| crystal | symmetry | theory | remark | energy relative to the ordered P63/mmc structure [meV atom⁻¹] |
|---|---|---|---|---|
| Lu2AsTe | P-3m1 | r²SCAN+SOC | doubtful: it includes the strain energy of another functional's geometry | 102.8 |
| ordered YAs0.5Sb0.5 | P3m1 | SOGGA | doubtful: it includes the strain energy of another functional's geometry | 36.46 |